tetragonal La₃Si₂N₃O₄ [I-4m2, #119], neutral missing nitrogen atom (v_N) (site 1 of 2), 48-atom cell, μ_i = μ_i(pure element)
functional: r2SCAN meta-GGA
formation energy: 3.26 eV

rhombohedral Pb₂Si₄CGe₅ [R3, #146]
functional: r2SCAN meta-GGA
volume: 20.9 Å³ per atom

(100) orthorhombic La₃RhAu surface [Cmcm, #63], 8.2 Å thick
functional: r2SCAN meta-GGA
surface energy: 0.92 J/m²

(100) orthorhombic LiRuO₃ surface [Pnma, #62], 10.3 Å thick
functional: HSE06 hybrid DFT
density of states within about 0.2 eV of the Fermi level: 0.337 states/eV per atom

La2NiN2 [I4/mmm]
functional: r2SCAN meta-GGA
lattice constant a: 3.760 Å
lattice constant c: 12.05 Å

(010) monoclinic Ca₂CrNbO₆ surface [P2₁/c, #14], 11.0 Å thick
functional: HSE12
remark: not the ground state
ionization energy: 6.43 eV

Sr2Au4AlSn3 [P-4m2], Ba substituting for Sr, 1 in 6
functional: optB88-vdW
substitution energy: -0.23 eV

TaWMo4Al2 [R-3m], (11-20) surface, 8.9 Å film
functional: HSE06 hybrid DFT
calculated band gap: 0.00 eV

rhombohedral Sc₄IrCu₂In [R-3m, #166], neutral missing iridium atom (v_Ir), 32-atom simulation cell
functional: HSE06 hybrid DFT
density of states within about 0.4 eV of the Fermi level: 0.539 states/eV per atom

orthorhombic CsNaTiO₃ [Cmcm, #63]
functional: GGA-PBEsol
calculated widest gap near the Fermi level: 3.457 eV
calculated gap between filled and empty levels: 3.457 eV

orthorhombic Cu₂GeSe₃
functional: DFT-LDA
density of states within about 0.4 eV of the Fermi level: 0.201 states/eV per atom

tetragonal IrRu₈ [I4/mmm, #139]
functional: r2SCAN meta-GGA
formation energy: 0.08 eV per atom

orthorhombic Cr₅Fe₃ [Cmmm, #65]
functional: r²SCAN+rVV10
magnetic moment: 0.86 μB per atom

SnGe2 [I41/amd]
functional: GGA-PBEsol
volume: 26.7 Å³ per atom

tetragonal KMnCl₃ [I4/mcm, #140], chlorine-site sulfur (S_Cl) (2-fold site), site fraction 1/24
functional: r2SCAN meta-GGA
substitution energy: 2.78 eV

trigonal Ta₂MoCo₉ [P-3m1, #164], neutral missing tantalum atom (v_Ta), 36-atom simulation cell
functional: TM
remark: doubtful: the average over energy may be far from the value at the Fermi level itself, and can even change the other way
density of states within about 0.4 eV of the Fermi level: 1.087 states/eV per atom

(10-10) hexagonal Cd₃SSeTe surface [P6₃mc, #186], 7.5 Å thick
functional: GGA-PBEsol
ionization energy: 5.26 eV

(110) tetragonal Mn₂NiAl₃ surface [P4/mmm, #123], 5.9 Å thick
functional: r2SCAN meta-GGA
magnetic moment: 1.18 μB per atom

tetragonal ordered Ga₀.₅Al₀.₅P₀.₅Sb₀.₅ [P-4m2, #115], neutral phosphorus antisite on the gallium site (P_Ga), 32-atom simulation cell
functional: GGA-PBEsol
remark: doubtful
net spin moment of the cell: 0.215 μB
largest spin moment on one atom: 0.029 μB

CuIn5 [I4/mcm], (100) surface, 7.0 Å film
functional: WC
calculated band gap: 0.00 eV

Ba2CrNbO6 [Fm-3m], Co substituting for Cr, 1 in 4
functional: HSE06 hybrid DFT
remark: not the ground state
calculated gap between filled and empty levels: 1.431 eV
net spin moment of the cell: 13 μB
largest spin moment on one atom: 3.175 μB

La2AgP2O [C2/m], Cd substituting for Ag, 1 in 6
functional: PET-OMAD-S (machine-learned potential)
substitution energy: 0.38 eV

Mn2Fe4Pt3Ni3 [P4mm]
functional: GGA-PBEsol
density of states within about 0.4 eV of the Fermi level: 0.951 states/eV per atom
spin polarisation near the Fermi level: -27.20 %
shear modulus (Hill average): 96.81 GPa
Young's modulus (Hill average): 250.9 GPa
elastic constant C11: 373.4 GPa
elastic constant C12: 73.65 GPa

(100) tetragonal BaZn₂AsSb surface [P4/nmm, #129], 9.7 Å thick
functional: mBEEF
remark: doubtful
work function: 3.52 eV